Relaxed structures from a DFT study of the reaction O-H* + GaMe3 → O-GaMe2* + CH4 (first ligand exchange) on hydroxylated bixbyite In2O3(111), with 3.4 bridging OH per nm²

They can include metastable forms and reference structures, such as a clean host or a free molecule. Learned potentials proposed many of the starting structures, and made any amorphous part.

A slab (C2GaH17In48O78), relaxed in r2SCAN+rVV10 with the first 49 atoms held:
146
Lattice="14.3236 0 0 -7.1618 12.4046 0 0 0 27.5" pbc="T T F"
H 4.276 0.312 6.001
H 11.913 3.546 6
H 5.291 8.563 6
H 0.086 6.326 6.257
H -1.729 9.163 6.256
H 1.632 9.319 6.257
O 4.125 0.157 6.938
O 12.12 3.493 6.937
O 5.232 8.755 6.94
O -0.043 6.332 7.211
O 1.694 9.202 7.21
O -1.659 9.272 7.21
O 3.449 5.996 7.621
O -3.697 6.417 7.621
O 0.241 12.394 7.621
O 8.838 3.029 7.812
O 5.363 3.233 7.812
O 7.277 6.14 7.812
O 10.528 0.131 7.859
O 2.008 3.218 7.858
O 8.942 9.053 7.859
In -1.904 5.331 8.169
In 3.492 8.091 8.17
In -1.595 11.385 8.169
In 3.666 1.933 8.328
In 7.031 1.986 8.265
In 10.812 2.209 8.328
In 9.084 5.096 8.264
In 5.364 5.319 8.264
In 7 8.26 8.328
In -0.003 8.269 8.389
In 1.7 5.216 8.525
In -3.497 8.32 8.525
In 1.79 11.269 8.525
In 0.347 2.245 8.673
In -5.394 10.978 8.673
In 5.04 11.583 8.672
O 1.87 0.644 8.817
O 12.826 1.298 8.816
O 6.782 10.46 8.818
O -0.257 4.351 9.133
O 3.517 10.007 9.134
O -3.268 10.448 9.133
O 5.279 0.783 9.196
O 11.002 4.181 9.196
O 5.197 7.437 9.195
O -1.653 7.294 9.305
O 1.667 7.327 9.305
O -0.021 10.185 9.306
O 7.324 2.225 10.341
O 5.451 4.942 10.329
O 8.723 5.184 10.34
O 10.541 1.831 10.549
O 3.472 2.351 10.523
O 7.452 8.206 10.523
O 1.943 4.888 10.682
O -3.899 8.277 10.694
O 1.956 11.654 10.709
O 0.3 2.03 10.836
O -5.551 11.139 10.834
O 5.262 11.646 10.842
In 12.549 1.352 11.147
In 2.048 0.869 11.171
In 5.386 1.311 11.186
In 10.495 4.032 11.211
In 5.567 7.081 11.215
In 6.894 10.179 11.174
In 0.003 4.147 11.302
In -3.579 10.335 11.315
In 3.58 10.333 11.316
In 7.16 4.117 11.371
In 1.78 6.927 11.449
In 0.264 10.486 11.431
In 8.77 1.184 11.539
In 3.814 4.23 11.462
In 8.905 6.977 11.464
In -2.061 7.389 11.461
O -0.292 6.26 11.767
O 1.853 9.036 11.77
O -1.586 9.542 11.793
O -1.924 3.401 11.919
O 5.195 9.047 11.969
O -3.266 12.391 11.953
O 6.851 0.05 12.087
O 10.837 5.917 12.131
O 3.757 6.437 12.123
O 5.591 3.041 12.384
O 8.885 3.253 12.4
O 6.996 6.017 12.373
O 1.623 0.973 13.306
O 12.681 0.968 13.262
O 7.251 10.463 13.276
O 0.276 3.968 13.469
O 3.31 4.088 13.462
O 9.029 7.467 13.465
O -3.875 10.181 13.473
O 3.555 10.674 13.47
O 9.049 0.733 13.653
O 1.486 6.996 13.793
O -1.861 7.622 13.791
In 2.101 9.087 13.926
O 0.371 10.264 13.948
In -0.342 6.039 13.952
In -1.783 9.678 13.972
In -1.666 3.074 14.082
In -3.744 12.34 14.111
In 7.106 0.091 14.205
In 5.379 9.478 14.162
In 7.147 12.373 14.236
In 3.495 6.078 14.329
In 10.651 6.334 14.331
In 10.959 0.191 14.415
In 7.275 6.293 14.45
In 1.873 2.938 14.469
In 8.948 2.946 14.493
In 5.182 3.201 14.453
In 8.753 9.286 14.454
O -1.995 5.068 14.774
O 3.781 8.164 14.763
O -1.861 11.615 14.786
O 6.997 2.14 14.889
O 10.901 2.302 14.934
O 8.943 5.039 14.891
O 5.453 5.256 14.89
O 3.654 1.844 15.029
O 6.92 8.292 15.034
O 5.56 11.402 15.312
O 0.021 1.966 15.373
O -5.451 11.399 15.397
O 2.167 4.805 15.681
O -4.083 8.128 15.682
H -0.159 1.934 16.322
H 2.509 11.255 16.444
H -5.404 11.513 16.353
O 3.138 11.983 16.417
H 2.288 4.801 16.635
H -4.194 7.999 16.629
Ga 4.899 11.436 17.124
H 4.176 8.981 17.159
H 12.396 1.538 17.41
C 4.78 9.612 17.817
H 5.773 9.16 17.864
C 12.753 0.666 17.968
H 13.847 0.674 18.01
H 4.348 9.593 18.819
H 12.395 0.77 18.993

A slab (C2GaH17In48O78), relaxed in r2SCAN+rVV10 with the first 49 atoms held:
146
Lattice="14.3236 0 0 -7.1618 12.4046 0 0 0 27.5" pbc="T T F"
H 4.276 0.312 6.001
H 11.913 3.546 6
H 5.291 8.563 6
H 0.086 6.326 6.257
H -1.729 9.163 6.256
H 1.632 9.319 6.257
O 4.125 0.157 6.938
O 12.12 3.493 6.937
O 5.232 8.755 6.94
O -0.043 6.332 7.211
O 1.694 9.202 7.21
O -1.659 9.272 7.21
O 3.449 5.996 7.621
O -3.697 6.417 7.621
O 0.241 12.394 7.621
O 8.838 3.029 7.812
O 5.363 3.233 7.812
O 7.277 6.14 7.812
O 10.528 0.131 7.859
O 2.008 3.218 7.858
O 8.942 9.053 7.859
In -1.904 5.331 8.169
In 3.492 8.091 8.17
In -1.595 11.385 8.169
In 3.666 1.933 8.328
In 7.031 1.986 8.265
In 10.812 2.209 8.328
In 9.084 5.096 8.264
In 5.364 5.319 8.264
In 7 8.26 8.328
In -0.003 8.269 8.389
In 1.7 5.216 8.525
In -3.497 8.32 8.525
In 1.79 11.269 8.525
In 0.347 2.245 8.673
In -5.394 10.978 8.673
In 5.04 11.583 8.672
O 1.87 0.644 8.817
O 12.826 1.298 8.816
O 6.782 10.46 8.818
O -0.257 4.351 9.133
O 3.517 10.007 9.134
O -3.268 10.448 9.133
O 5.279 0.783 9.196
O 11.002 4.181 9.196
O 5.197 7.437 9.195
O -1.653 7.294 9.305
O 1.667 7.327 9.305
O -0.021 10.185 9.306
O 7.32 2.246 10.332
O 5.457 4.942 10.328
O 8.72 5.217 10.339
O 10.553 1.845 10.533
O 3.478 2.339 10.529
O 7.451 8.199 10.52
O 1.934 4.876 10.69
O -3.913 8.274 10.703
O 1.952 11.656 10.682
O -5.539 11.142 10.831
O 5.266 11.649 10.844
O 0.284 2.016 10.85
In 6.907 10.183 11.129
In 2.051 0.87 11.186
In 5.421 1.285 11.208
In 12.533 1.338 11.189
In 10.503 4.051 11.213
In 5.558 7.063 11.2
In -0.004 4.128 11.316
In -3.565 10.337 11.306
In 3.561 10.349 11.289
In 7.165 4.135 11.375
In 1.775 6.923 11.45
In 8.765 1.202 11.484
In 3.817 4.214 11.458
In 8.891 6.991 11.492
In -2.063 7.39 11.461
In 0.269 10.493 11.453
O -0.305 6.239 11.775
O 1.888 9.024 11.759
O -1.591 9.522 11.766
O 5.188 9.049 11.893
O -1.939 3.378 11.97
O -3.258 12.388 11.952
O 6.885 0.053 12.14
O 3.755 6.412 12.108
O 10.804 5.947 12.163
O 5.605 3.045 12.379
O 8.892 3.333 12.392
O 6.975 6.039 12.404
O 7.269 10.418 13.236
O 12.649 0.903 13.344
O 1.63 0.954 13.324
O 9.154 0.843 13.489
O 0.274 3.936 13.491
O 3.341 4.069 13.468
O 8.916 7.482 13.532
O -3.836 10.173 13.465
O 3.58 10.69 13.452
O 1.483 6.982 13.803
O -1.867 7.612 13.803
O 0.378 10.202 13.802
In 2.116 9.086 13.935
In -0.348 6.017 13.957
In 5.351 9.494 13.994
In -1.747 9.681 13.951
In -1.672 3.025 14.137
In -3.655 12.346 14.112
In 7.347 0.002 14.335
In 3.493 6.051 14.306
In 10.65 6.337 14.35
In 7.148 12.324 14.263
In 10.87 0.144 14.502
In 1.897 2.911 14.46
In 8.985 2.938 14.466
In 5.248 3.173 14.452
In 7.282 6.299 14.485
In 8.802 9.338 14.466
O 3.835 8.134 14.65
O -2.005 5.039 14.776
O -1.766 11.609 14.773
O 7.063 2.125 14.893
O 8.959 5.048 14.912
O 5.482 5.266 14.91
O 3.694 1.844 15.031
O 10.91 2.244 15.069
O 6.897 8.489 15.269
O 0.027 1.925 15.408
O 5.688 11.171 15.432
O -5.385 11.42 15.354
O 2.181 4.782 15.682
O -4.08 8.126 15.689
O 1.969 11.857 15.694
H -5.374 11.476 16.316
H -0.119 1.925 16.361
H 2.337 4.766 16.631
H -4.17 8.001 16.638
Ga 6.223 9.764 16.729
H 1.939 11.951 16.651
H 3.693 9.522 17.068
H 4.505 7.997 17.417
C 4.573 9.078 17.537
H -5.598 9.838 17.544
C 7.764 10.235 17.88
H -6.467 11.316 18.023
H 4.561 9.317 18.603
H 7.576 9.808 18.868
